Simulation summary

Within PBEsol, intermetallic Fe6NiIrAl8 (I4/mmm) is found to have a formation energy of -0.49 eV per atom.

Hf2BAs (Cmcm) was studied in HSE06, where its formation energy equals -0.83 eV per atom.

Bi2STeH2 (P-3m1) was studied in PBEsol, where its formation energy equals 0.09 eV per atom.

Within LDA, zinc tin arsenide (Zn2SnAs3) (Cc) (remark: doubtful: it includes the strain energy of another functional's geometry) is found to have a formation energy of 0.00 eV per atom.

Within PBEsol, intermetallic Mn2Fe3Co2Ni3 (P4/mmm) is found to have a formation energy of -0.01 eV per atom.

Within OFR2, HfNb2Si2C5 (R3m) (remark: doubtful: it includes the strain energy of another functional's geometry) is found to have a formation energy of -0.03 eV per atom.

Ba2AuSe2Br (R-3m) was studied in LDA (remark: doubtful: it includes the strain energy of another functional's geometry), where its formation energy equals -1.47 eV per atom.

Within HSE06, rubidium silver copper telluride (Rb2AgCuTe2) (P-6m2) is found to have a formation energy of -0.74 eV per atom.